Computed values

At the PBE0-D3(BJ)//ωB97X-D3(BJ) level, gaseous InCl2(NiPr2) (name: dichloro(diisopropylamido)indium) (remark: not checked against measurements) shows a vertical ionization energy of 8.02 eV, an adiabatic ionisation potential (AIP) of 7.42 eV, a VEA of 0.31 eV, an electron affinity (adiabatic) of 1.74 eV and a VDE (anion) of 2.60 eV.

At the ωB97M-V//ωB97X-D3(BJ) level, the electron-attachment-induced cleavage of vapor-phase SiF(NH$_2$)$_3$ into neutral Si(NH$_2$)$_3$ and the atomic fluorine anion (remark: not checked against measurements) shows a reaction threshold energy from thermochemistry at 0 K of 3.75 eV.

According to DLPNO-CCSD(T)/CBS//B3LYP-D4 plus ωB97M-V/SMD solvation with no outer waters, the complexation equilibrium Cu(H$_2$O)$_4$⁺ + C$_3$H$_3$NS = Cu(C$_3$H$_3$NS)(H$_2$O)$_3$⁺ + H$_2$O in aqueous medium (ligand, in any protonation state: thiazole) (remark: the same calculation in ωB97M-V/SMD missed its lab check; the method's mean absolute error on like measurements is 9.5 log units) has a log10 of the stability constant at 25 °C of 3.8.

At the transition-state theory on r2SCAN+rVV10 level, RuO4 adsorbed on a full inhibitor layer of pivalic acid (bound by tBuCOOH → C5H9O2* + ½ H2; 3.9 per nm²) on bare TiN(100) slab (surface cell area 1.78 nm², p = 10 Pa) (remark: not checked against measurements; each molecule is taken to wait as the bound ion; its electronic state is in doubt; the adsorbed precursor is ionized, so this holds only at about one per cell; the reference layer relaxed to a lower form; with estimated vibrations) shows a log10(equilibrium coverage) of the molecularly adsorbed species at 250 °C, as a fraction of sites and with reactions neglected of -1.7.

At the HSE06 ΔSCF on r2SCAN+rVV10 geometries level, a surface O atom (bonded to Si, and to Si of the adsorbate; level with the adsorbate-free surface's top heavy atom) beside reacted SiHCl3 (split into Cl3Si (on O) and H (on Si)) on dried amorphous SiO2, with strained, exposed Si and 1.4 free OH per nm² (coverage 0.69 per nm²) (remark: its lab check passed, but had no case like this; one small patch, and a learned potential made the glass; the surface is metastable, as it has a lower form; other products may be lower) shows an E$_B$(O 1s) (adsorbate-free surface E$_{vac}$ = 0, calibrated to one experimental line) of 538.08 eV and an O 1s relative binding energy (substrate line set to zero) of -0.08 eV.

At the harmonic transition-state theory on RPBE//rev-vdW-DF2 level, the reaction Ti(CH3)* + H* → Ti* + CH4* on Al-terminated γ-TiAl(110) (remark: the saddle is only one stage's, and another may be higher; DFT didn't follow the whole path) shows a log10 of the reverse rate constant in s⁻¹ at 300 °C, per site at unit coverages of 7.1.

According to spin-polarized r2SCAN+rVV10 on geometries relaxed without spin, a shorted FeCAP made of (001)-oriented Pca21 Hf$_{0.5}$Zr$_{0.5}$O$_2$ and Mo(110) electrodes (8 cation planes thick, ordered alloy, bcc Mo strained to fit the film, abrupt single-domain model, polarization counted from cubic fluorite, with W in place of all the outermost cations and 1 O added for each outermost cation at its top interface, polarized toward the top interface) (remark: the same calculation in HSE06 missed its lab check) has an electron barrier height for polarization directed away from the interface of 1.65 eV, an E$_C$ − E$_F$ at the interface that the polarisation points towards of 1.41 eV, a φ$_{Bp}$ at the interface where P points from the electrode into the film of 2.96 eV and a hole barrier height for polarization directed toward the interface of 3.20 eV.

According to LAK on r2SCAN geometries, an O atom (bonded to 2 In and 2 Ga; to 1 In and 2 Ga without the defect; 3.60 Å from the defect) at interstitial H (charge -1; as a hydroxyl; nearest metals Zn at 2.6 Å, In at 2.7 Å, In at 2.7 Å, In at 2.7 Å and In at 2.9 Å) in a-InGaZnO$_4$ cooled at a rate of 270 × 10¹² K/s (remark: such values missed their lab check; a learned potential made the glass; it may ionize in a larger cell; metals trap two of the electrons, and in HSE06 such forms are almost never as stable as charge +1) has a C_Q(¹⁷O) of 3.02 MHz.

According to ωB97X-D3(BJ), the vapor-phase ligand metathesis of Ga(C$_2$H$_5$)$_3$ with BH$_3$ giving GaH(C$_2$H$_5$)$_2$ and BH$_2$CH$_2$CH$_3$ has a Ga–C bond distance (reacting bond, first reactant) of 1.98 Å, a Mayer bond index for the Ga-C bond that reacts in the first reactant of 1.01, a q$_{Hirshfeld}$(Ga) in the first reactant of 0.50 e, a length of the reacting B–H bond in the second reactant of 1.20 Å, a Mayer bond order of the reacting B-H bond in the second reactant of 0.98 and a q$_{Hirshfeld}$(B) in reactant 2 of 0.18 e.

At the rev-vdW-DF2 on r2SCAN+rVV10 geometries level, the reaction Si-O + NH3 → Si-NH2 + H-O of one molecule with one Si-O bond in organosilicate glass (SiCOH) with two methyl groups to three Si (modelled as Si27C18O45H54) (at one 1.61 Å bond picked as typical, with the attacked Si bonded to 4 O, and the leaving O to 2 Si at an angle of 145° to the bond) (remark: the same calculation in r2SCAN+rVV10 missed its lab check on reaction energies; the glass is a bond-switching model) shows a reaction energy ΔE referenced to the isolated molecule and the bare glass, negative if favorable of 0.65 eV.

At the HSE06 on r2SCAN geometries level, an O atom (bonded to 1 In, 1 Ga and 1 Zn; 3.70 Å from the defect) at interstitial H (charge -1; as H on metal; nearest metals Ga at 1.5 Å, Ga at 2.5 Å, In at 2.6 Å, In at 3.0 Å and In at 3.1 Å) in amorphous indium gallium zinc oxide with an atomic ratio of In:Ga:Zn = 2:2:1 (remark: such values missed their lab check; a learned potential made the glass; usually not the lowest form at this charge; includes a lasting rearrangement of the glass) shows a C_Q(¹⁷O) of 5.27 MHz.

At the scalar-relativistic r2SCAN level, the tungsten–gold neutral-atom pair in isolation (lowest electronic state found, positive when Au carries the partial positive charge) shows a dipole moment at a separation of 1 Å of -1.24 D, a dipole moment at a separation of 1.1 Å of -1.55 D, a dipole moment at a separation of 1.2 Å of -1.99 D, a dipole moment at a separation of 1.3 Å of -2.56 D, a dipole moment at a separation of 1.4 Å of -3.30 D and a dipole moment at a separation of 1.5 Å of -3.41 D.